Simulation summary

When RuAl2B2 [P4/mbm] is calculated with optB86b-vdW, the calculated E_gap is 0.00 eV.
We ran DFT (LDA) on Ru2Ir3Co [Amm2] (+2% uniaxial strain along [100], other dimensions held) and found that its N(E) within ~0.2 eV of EF is 1.144 states/eV per atom, its DOS spin polarization near EF is 1.82 % and its largest local spin magnetic moment μ_spin is 0.689 Bohr magnetons.
We ran GW (G0W0@r²SCAN) on Ga8TeSe4S3 [P3m1] (-2.4% biaxial strain in the (0001) plane, other dimensions held) and found that its calculated E_gap is 1.03 eV.
When MnAg5 [Cmmm] is calculated with DFT (r2SCAN), the N(E) within ~0.2 eV of EF is 0.322 states/eV per atom, the DOS spin polarization near EF is -17.56 %, the GH is 32.94 GPa, the Young's modulus E in the Hill approximation is 89.14 GPa, the largest local spin magnetic moment μ_spin is 4.466 Bohr magnetons and the isotropic Poisson ratio (VRH) is 0.353.